We ran DFT (r2SCAN) on the carbon-hydrogen pair (C_O–H_i) in beta-Ga2O3 (C2/m) and found that its binding energy (positive if they attract) (C_O(0) + H_i(+1) → C_O–H_i(+1)) is 0.10 eV and its binding energy (positive if they attract) (C_O(-2) + H_i(+1) → C_O–H_i(-1)) is 2.59 eV.

We ran DFT (r2SCAN) on a cubic GdB12(110) slab (Fm-3m) (GdB2 termination above 5 B) and found that its work function is 3.4 eV.

When Te on Cd's site in CdBeTe2 (I-42d) is calculated with r2SCAN+rVV10 with HSE06 band edges, the transition level above valence band (-1/-2) is 1.91 eV and the transition level below conduction band (-1/-2) is 0.82 eV.

We ran DFT (r2SCAN) on an orthorhombic BaGeO3(011) slab (BaO termination above O) and found that its outer atoms move out from slab middle (Ba) is -0.31 Å and its outer atoms move out from slab middle (O) is -0.04 Å.

We ran hybrid DFT (HSE06) on the germanium-oxygen pair (Ge_La–O_i) in hexagonal La2O3 and found that its transition level above valence band (+3/+2) is 0.76 eV, its transition level below conduction band (+3/+2) is 4.54 eV, its transition level above valence band (+2/+1) is 0.89 eV, its transition level below conduction band (+2/+1) is 4.42 eV, its transition level above valence band (+1/-1) is 1.68 eV and its transition level below conduction band (+1/-1) is 3.63 eV.

When magnesium-site lithium (Li_Mg) in karrooite (MgTi2O5) (Cmcm) is calculated with DD-RSH-CAM (remark: further charges may be stable), the transition level above valence band (+1/-1) is 1.89 eV and the transition level below conduction band (+1/-1) is 4.04 eV.

We ran r2SCAN+rVV10 with HSE06 band edges on copper-site chromium (Cr_Cu) in orthorhombic TlCuThSe3 (Cmcm) and found that its transition level above valence band (+2/+1) is 0.15 eV, its transition level below conduction band (+2/+1) is 2.11 eV, its transition level above valence band (+1/0) is 0.72 eV, its transition level below conduction band (+1/0) is 1.54 eV, its transition level above valence band (0/-1) is 2.19 eV and its transition level below conduction band (0/-1) is 0.07 eV.

When an orthorhombic GdScS3(121) slab (Pnma) (S termination above 2 S, S and S, from the bulk band edges) is calculated with hybrid DFT (HSE06), the ionization energy is 6.7 eV.